First-principles data

With r²SCAN+rVV10, we obtain for InBi5 (Cmmm, orthorhombic) an intraband plasma frequency of 6.33 eV, a √⟨v_F²⟩ of 9.06 ×10⁵ m/s, a bulk resistivity × electron mean free path of 11.8 ×10⁻¹⁶ Ω m², a smallest principal plasma frequency of 5.59 eV, a maximum Drude plasma frequency of 6.70 eV and a ρλ product along the best axis of 10.8 ×10⁻¹⁶ Ω m². With DFT (r2SCAN), we obtain for SrIr6In12 (R-3m, rhombohedral) an intraband plasma frequency of 3.35 eV, a √⟨v_F²⟩ of 5.32 ×10⁵ m/s, a bulk resistivity × electron mean free path of 25.1 ×10⁻¹⁶ Ω m², a smallest principal plasma frequency of 3.18 eV, a maximum Drude plasma frequency of 3.43 eV and a ρλ product along the best axis of 24.5 ×10⁻¹⁶ Ω m².